Crystal, Space group, Theory, Remark, Aggregate compressional wave velocity V_P [km/s], Shear sound speed (polycrystalline) [km/s], θ_D^el [K], expt.
In2GaP2Sb, Imm2, DFT-PBEsol, -, 4.534, 2.518, 281.0, -
rock-salt calcia, -, DFT (LDA), -, 8.339, 4.981, 697.1, "longitudinal speed of sound = 8.12 km/s (rock salt, polycrystal), transverse speed of sound = 4.92 km/s (rock salt, 298 K, Hill average of single-crystal constants, ultrasonic pulse), Debye temperature = 671 K (300 K, from elastic constants)"
ordered AlSb0.75P0.25, P-43m, DFT-r2SCAN, -, 5.339, 3.055, 337.0, -
KTlHgSnTe4, I222, DFT-PBEsol, -, 2.389, 1.355, 141.4, -
W2Mo2NbCrC6, Cm, DFT-PBEsol, doubtful: it relaxed to a cell whose proportions differ from the given one's by over 8%, 7.928, 4.663, 712.0, -
ordered Zn0.25Cd0.75O2, R-3, DFT-PBEsol, -, 5.449, 2.620, 386.2, -
Sr3Zn3Si2Ge, R32, DFT-PBEsol, -, 4.790, 2.901, 333.3, -
BaY2O4, Fd-3m, DFT-HSE06, -, 5.611, 2.682, 345.9, -
elpasolite K2LiAlH6, -, DFT-HSE06, -, 6.274, 3.910, 563.4, -
Nb2CrMn, Fm-3m, PET-OMat-S (machine-learned potential), -, 6.001, 2.960, 403.8, -
Li2AlPt3Pd6, C2/m, DFT-PBEsol, -, 4.573, 2.212, 306.5, -
In2AlGa3As4Sb2, P1, PET-OMAD-S (machine-learned potential), -, 4.185, 2.319, 258.5, -
InGaAl10N10As2, P1, PET-OMat-S (machine-learned potential), -, 7.612, 4.249, 602.3, -
Rb2Na2Cd2TeSe3, Pm, DFT-PBEsol, -, 2.384, 1.144, 122.2, -
Sc2Zr2Se3S3, Pm, DFT-PBEsol, -, 4.585, 2.848, 332.9, -
RbAlSe2, C2/c, DFT-PBEsol, -, 2.661, 1.464, 154.7, -
Ga3BP4, Amm2, PET-MAD-S 1.6 (machine-learned potential), -, 6.386, 3.597, 447.6, -
Sr3Zn3SiGe2, R32, DFT-PBEsol, -, 4.572, 2.765, 316.6, -
Sb3AsN4O4, P1, DFT-PBEsol, -, 3.075, 1.686, 210.8, -
ScMo2Al3In, Fmm2, DFT-PBEsol, -, 6.417, 3.690, 473.8, -
Ti4Pt2SiGe3, Amm2, DFT-PBEsol, -, 5.603, 3.104, 415.6, -
ZrRhCuIn, F-43m, PET-OMAD-S (machine-learned potential), -, 4.605, 2.019, 267.2, -
Ta2Ti3WMo10, Pmmm, DFT-PBEsol, -, 5.673, 2.789, 373.6, -
In3Al2Ga2P2As5, Cm, N12, -, 4.973, 2.827, 325.1, -
Ta3Mo3C5N, P2, DFT-PBEsol, -, 7.268, 4.202, 631.7, -
TiCrIrZn, F-43m, MACE-MPA-0 (machine-learned potential), -, 5.456, 2.794, 384.7, -
La2AlGa, Cmcm, DFT-PBEsol, -, 4.175, 2.430, 275.5, -
Y6Au4AlGa, I4/mmm, DFT-PBEsol, -, 3.887, 2.005, 237.0, -
Co3Ni8, C2/m, DFT-PBEsol, -, 6.448, 3.533, 537.4, -
LaYCu2S2Te2, Pc, DFT-PBEsol, -, 4.279, 2.346, 279.2, -
MgLaZnIn, F-43m, DFT-PBEsol, -, 3.885, 2.098, 242.7, -
HfZr3Al2, P-3m1, DFT-HSE06, -, 5.307, 3.002, 364.1, -